Computed values

With r2SCAN, we obtain for tantalum substituting for hafnium (site 1 of 2) in Ca3Hf3Sn2C2 [No. 115] (16.7% Ta doping) an electronic density of states near the Fermi level (within about 0.4 eV) of 0.412 states/eV per atom.
Calculations on ScAlO3 [No. 161] with PBE (remark: doubtful) yield a conduction-band effective mass of 2.72 m₀.
With PBE, we obtain for alpha-GeTe [R3m] a computed band-gap energy of 0.56 eV. In the lab, it shows an optical gap of 0.5 eV.
Calculations on a neutral cadmium vacancy in MgCdSSe [No. 156] (36 atoms per supercell) with PBE yield a total spin moment m_s of the cell of 1.997 μ_B and a max. atomic spin moment m_s of 0.451 μ_B.
Calculations on a neutral nitrogen vacancy (next to 2 Hf and 4 Zr) in ordered Hf0.75Zr0.25N [No. 123] (pure-element reservoirs, 32-atom supercell) with PBEsol yield an energy of formation of 3.34 eV.
Calculations on LaY5Ta2O14 [No. 12] with MACE-MPA-0 (machine-learned potential) yield a Debye temperature (elastic) of 409.2 K.
Calculations on indium substituting for zinc (site 2 of 5) in CdZn5O6 [No. 156] (20% In doping) with HSEsol (remark: doubtful) yield a total spin moment m_s of the cell of 0.280 μ_B and a max. atomic spin moment m_s of 0.065 μ_B.
Calculations on the (010) surface of Ti2HfCN2 [Immm] (8.9 Å film) with LDA yield an electronic density of states near the Fermi level (within about 0.2 eV) of 0.321 states/eV per atom.
With MEAM (force field), we obtain for FeCoNi [I4mm] a volume per atom of 11.3 Å³/atom.
Calculations on Cs3OCl [No. 194] with PBE yield an ε_∞ (isotropic average) of 3.132 and a direction-averaged n(0) of 1.770.
Calculations on Be2YN2Br [No. 187] with PBEsol (remark: doubtful: it includes the strain energy of another functional's geometry) yield a formation energy of -0.94 eV per atom.
With LDA, we obtain for AlInGa4Se3S3 [No. 8] an energy relative to the composition-weighted average of In2Ga4Se3S3 and Al2Ga4Se3S3 in their Cm forms of 2.570 meV per atom.
Calculations on ordered ZnSe0.5Te0.5 [No. 160] (+0.5% biaxial strain in the (0001) plane ({111} of the parent cubic lattice)) with PBEsol yield a computed maximum gap around the Fermi energy of 0.507 eV and a computed gap between the highest occupied and lowest unoccupied levels of 0.507 eV. As measured, unstrained ZnSe0.5Te0.5 (alloy, F-43m) has a band gap of 2.12 eV.
With PBE, we obtain for the (010) surface of Nb2AsP [Imm2] (10.1 Å film) (remark: doubtful: it includes the strain energy of another functional's geometry) a γ_surf of 2.44 J/m².
With LDA, we obtain for a sheet of SbTaSe4 [Cm] (1 layer) an electronic density of states near the Fermi level (within about 0.2 eV) of 0.284 states/eV per atom.
Calculations on gallium substituting for germanium (next to 3 C and 1 Ge) in Ge2SiC [No. 8] (25% Ga doping) with PBEsol yield a unit cell dimension a of 12.45 Å and a cell parameter along the b axis of 3.402 Å.
With PET-MAD-S 1.6 (machine-learned potential), we obtain for the (100) face of ordered Mo0.5W0.5Si2 [No. 129] (9.7 Å thick layer) a γ_surf of 2.86 J/m².
Calculations on HfTi2SnO8 [No. 156] with PBE yield a formation energy of -2.63 eV per atom.
Calculations on the (11-20) face of ZrSiC2 [No. 160] (4.9 Å thick layer) with LDA (remark: doubtful: it includes the strain energy of another functional's geometry) yield a γ_surf of 1.90 J/m².
With BLYP, we obtain for phosphorus substituting for oxygen (next to 3 Mg and 3 Zn) in ordered Mg0.5Zn0.5O [No. 166] (substitution level 1/16) (remark: doubtful: it includes the strain energy of another functional's geometry) a substitution energy of 6.76 eV.
With rVV10, we obtain for bismuth substituting for tantalum (6-fold site) in W2Ta2S3Te3Se2 [No. 156] (12.5% Bi doping) a unit cell dimension a of 3.464 Å, a c of 26.82 Å, an average distance from the impurity site to the 6 nearest atoms of 2.963 Å and a relative change in mean atomic volume of 1.636 %.
With rSCAN, we obtain for aluminum substituting for silicon (site 1 of 2) in Ge2Si [No. 156] (+4.5% equibiaxial strain in (0001) ∥ cubic {111}, replacing 1 in every 8) (remark: doubtful: it includes the strain energy of another functional's geometry) a substitution energy of 0.17 eV.
Calculations on Pt8Si3Ge [I4/mmm] with PBEsol yield a ρ_calc of 15.27 g/cm3, a mean nearest-neighbour distance of 2.467 Å, a unit cell dimension a of 5.575 Å, a c of 12.02 Å, an average distance from Si to its 8 nearest neighbors of 2.468 Å and an average distance from Ge to its 8 nearest neighbors of 2.512 Å.
With PBE, we obtain for the (100) face of PdCu5 [No. 12] (6.3 Å thick layer) a γ_surf of 1.41 J/m².
With PBEsol, we obtain for the (110) face of PtCoGeSi [No. 99] (9.3 Å thick layer) a mean nearest-neighbour distance of 2.359 Å, a separation of the film's two opposite outermost atomic planes of 7.335 Å and a minimum interatomic distance of 2.250 Å.
Calculations on L10 PdNi [No. 123] with RPBE yield a magnetic moment of 0.55 μB per atom.
With AM05, we obtain for the (001) face of bcc Fe (8.4 Å thick layer) a magnetic moment of 2.58 μB per atom.
With PBE, we obtain for phosphorus substituting for tellurium in WMoS2Te2 [No. 187] (substitution level 1/8) a computed gap between the highest occupied and lowest unoccupied levels of 0.000 eV.
With revPBE, we obtain for GaAl2As3 [No. 119] a computed band-gap energy of 1.31 eV.
With PBE, we obtain for a two-dimensional (2D) nanosheet of GeS an ionisation energy of 4.97 eV.
With PBE, we obtain for PdNi6AgIn4 [No. 25] a volume per atom of 17.0 Å³/atom.
Calculations on a two-dimensional (2D) nanosheet of 3R-MoSe2 [No. 160] (2L) with rev-vdW-DF2 yield a harmonic average of the effective mass of holes over crystal directions of 1.204 m₀.